DFT results

* Ge(100)-(2×1), with one OH and one H on each dimer, and every OH on the same side of the row, band of the Hf-N stretch of N bonded to two C and Hf (mixed with the N-C stretch of CH2 bonded to C and N; the 2nd highest in wavenumber of 3 such; one mode per cell) at the reacting site after the step O-H* + Hf(NEtMe)4 → O-Hf(NEtMe)3* + HNEtMe, 1.3 nm² cell: r2SCAN+rVV10 (remark: the product may have lower forms) mean bond distance of the stretching bonds 2.048 Å, Cartesian spring constant between the bonded atoms along the internuclear axis 16.9 eV/Å², proportion of the band due to the named motion 30 %
* hydroxylated monoclinic HfO2(-111), with 2.3 terminal OH and 2.3 bridging OH per nm², band of the Mo-O stretch of O bonded to three Hf and Mo (mixed with the Mo-O stretch of OH bonded to Hf and Mo; Hf-O stretch of O bonded to three Hf and Mo; one mode per cell) at the reacting site after the step O-MoF5* + H2O → O-MoF4(OH)* + HF (earlier: MoF6 binds at O-H and loses F as HF), 1.3 nm² cell: r2SCAN+rVV10 (remark: other bonds also changed, which the equation doesn't show; the product may have lower forms) mean bond distance of the stretching bonds 2.031 Å, Cartesian spring constant between the bonded atoms along the internuclear axis 6.2 eV/Å², proportion of the band due to the named motion 35 %
* uncovered (0001) face of ruthenium, band of the symmetric C-H stretch of CH3 bonded to Pt (3 modes per cell) at the reacting site after the step Pt(MeCp)Me3 → C9H15Pt* + H* (Pt(MeCp)Me3 dissociates at a C-H bond of the ring's methyl), A_cell = 1.0 nm²: r2SCAN+rVV10 (remark: the product may have lower forms) mean bond distance of the stretching bonds 1.093 Å, Cartesian spring constant between the bonded atoms along the internuclear axis 30.5 eV/Å²
* Si(111) surface with all other sites capped by H, band of the Si-Cl stretch of Cl bonded to Si (one mode per cell) at the reacting site after the step SiHCl3(g) → SiHCl2* + Cl* (at two neighbouring top atoms (bare Si and bare Si)), A_cell = 1.2 nm²: PBEsol (remark: the product may have lower forms) mean bond distance of the stretching bonds 2.087 Å
* alpha-cristobalite SiO2 (101) surface carrying 4.9 × 10¹⁴ single silanols/cm², band of the O-H stretch of hydrogen-bonded OH bonded to Si (one mode per cell) at the reacting site before the step Zn-O-H* + Hf(NMe2)4 → Zn-O-Hf(NMe2)3* + HNMe2 (earlier: ZnMe2 binds at O-H and loses Me as CH4, then H2O replaces the grafted group's Me with OH, releasing CH4), A_cell = 1.6 nm²: PBEsol mean bond distance of the stretching bonds 1.033 Å
* Si0.5Ge0.5(100), dimers OH-terminated on Si and H-terminated on Ge, alternating sides along the row, band of the Si-O stretch of OH bonded to Si (mixed with the bend of OH bonded to Si; motion of the slab's own bonds; the higher in wavenumber of 2 such; one mode per cell) at the reacting site before the step O-H* + Hf(NMe2)4 → O-Hf(NMe2)3* + HNMe2, A_cell = 1.2 nm²: rev-vdW-DF2 (remark: one random arrangement of the alloy) mean bond distance of the stretching bonds 1.677 Å
* β-phase Si3N4 (0001) surface with areal densities of 6.0 NH2/nm² and 6.0 NH/nm², band of the Ru-C stretch of CH bonded to two C and Ru (2 modes per cell) at the reacting site after the step N-H* + RuCp2 → N-Ru(C5H5)* + CpH, A_cell = 1.5 nm²: rev-vdW-DF2 (remark: the product may have lower forms) mean bond distance of the stretching bonds 2.123 Å
* uncovered (111) face of aluminum, band of the C-H stretch of CH3 bonded to N (mixed with the antisymmetric C-H stretch of CH3 bonded to N; the higher in wavenumber of 2 such; 2 modes per cell) at the reacting site after the step SiMe3(NMe2) → SiMe3* + NMe2*, A_cell = 1.1 nm²: r2SCAN+rVV10 (remark: the product may have lower forms) mean bond distance of the stretching bonds 1.101 Å, Cartesian spring constant between the bonded atoms along the internuclear axis 27.4 eV/Å²
* hydroxylated h-La2O3(0001) slab carrying 10.0 OH groups per nm², band of the antisymmetric La-O stretch of O bonded to Hf and three La (one mode per cell) at the reacting site after the step O-H* + O-HfCl3* → (O)2HfCl2* + HCl (earlier: HfCl4 binds at O-H and loses Cl as HCl), A_cell = 1.2 nm²: rev-vdW-DF2 (remark: one of several forms of this termination; the product may have lower forms) mean bond distance of the stretching bonds 2.438 Å
* amorphous InGaZnO4 surface model (OH coverage = 6.9 nm⁻²), band of the Mo-O stretch of O bonded to Ga and Mo (mixed with the Ga-O stretch of O bonded to Ga and Mo; bend of OH bonded to two Zn; one mode per cell) at the reacting site before the step O-MoO2Cl* + H2O → O-MoO2(OH)* + HCl (earlier: MoO2Cl2 binds at O-H and loses Cl as HCl), A_cell = 1.2 nm²: r2SCAN+rVV10 (remark: one small patch, and a learned potential made the glass) mean bond distance of the stretching bonds 1.829 Å, Cartesian spring constant between the bonded atoms along the internuclear axis 25.3 eV/Å², proportion of the band due to the named motion 45 %
* bare Ir(111), band of the Hf-N stretch of N bonded to two C and Hf (mixed with the rock of CH3 bonded to N; one mode per cell) at the reacting site after the step Hf(NMe2)4 → Hf(NMe2)3* + NMe2*, 1.0 nm² cell: PBEsol (remark: the product may have lower forms) mean bond distance of the stretching bonds 2.054 Å
* uncovered (111) face of rhodium, band of the symmetric Rh-Al stretch of Al bonded to two C and three Rh (mixed with the motion of the slab's own bonds; one mode per cell) at the reacting site before the step Cl* + AlMe2* → AlMe2Cl (earlier: AlMe2Cl monomer dissociates at its bond to Cl), A_cell = 1.0 nm²: r2SCAN+rVV10 mean bond distance of the stretching bonds 2.453 Å, Cartesian spring constant between the bonded atoms along the internuclear axis 4.7 eV/Å², proportion of the band due to the named motion 55 %
* hydroxylated α-Al2O3(0001), with 15.3 bridging OH per nm², band of the Al-O stretch of O bonded to two Al and Ru (mixed with the Ru-O stretch of O bonded to two Al and Ru; one mode per cell) at the reacting site after the step O-H* + RuCp2 → O-Ru(C5H5)* + CpH, 1.4 nm² cell: PBEsol (remark: the product may have lower forms) mean bond distance of the stretching bonds 1.783 Å
* AlN(10-10), with one NH2 on each top Al and one H on each top N, band of the N-H stretch of weakly hydrogen-bonded NH bonded to Al and Hf (one mode per cell) at the reacting site before the step N-H* + N-Hf(NH2)3* → (N)2Hf(NH2)2* + NH3 (earlier: HfCl4 binds at N-H and loses Cl as HCl, then NH3 replaces the grafted group's Cl with NH2, releasing HCl (three times)), 0.9 nm² cell: rev-vdW-DF2 mean bond distance of the stretching bonds 1.030 Å
* uncovered (110) face of molybdenum, band of the C-O stretch of CO bonded to W (2 modes per cell) at the reacting site after the step W(CO)6 → W(CO)5* + CO*, A_cell = 1.1 nm²: r2SCAN+rVV10 (remark: the product may have lower forms) mean bond distance of the stretching bonds 1.144 Å, Cartesian spring constant between the bonded atoms along the internuclear axis 104.1 eV/Å²
* GaN(0001) with a full mixed monolayer on the first-layer Ga atoms (75% OH, 25% H2O), band of the O-H stretch of weakly hydrogen-bonded OH bonded to Ga (the higher in wavenumber of 2 such; one mode per cell), A_cell = 1.0 nm²: rev-vdW-DF2 (remark: the slab has an unscreened polarization field) mean bond distance of the stretching bonds 0.974 Å